First-principles data

When the reaction Ru(tmm)(CO)3 → Ru(tmm)(CO)2* + CO* (Ru(tmm)(CO)3 = tricarbonyl(trimethylenemethane)ruthenium) at a full inhibitor layer of hexanethiol (bound by HexSH → C6H13S* + ½ H2; 5.7 per nm²), less one molecule per cell, on bare Ru(0001) (1.57 nm² cell) is calculated with r2SCAN+rVV10 (remark: not checked against measurements; the inhibitors move aside, over an unknown barrier), the energy of the adsorbed products relative to the separated reactants is -1.12 eV. We ran rev-vdW-DF2 on the surface reaction Al(CH<sub>3</sub>)<sub>2</sub>(ads) + MoF<sub>6</sub>(ads) → Al(CH<sub>3</sub>)<sub>2</sub>F(ads) + MoF<sub>5</sub>(ads) on Mo(110) (remark: this method puts whole depositions too far uphill; an adsorbed state has a lower form, perhaps behind a barrier; a pose with a barely broken bond is lower) and found that its reaction energy E<sub>rxn</sub>, non-interacting separate adsorbates is -2.28 eV.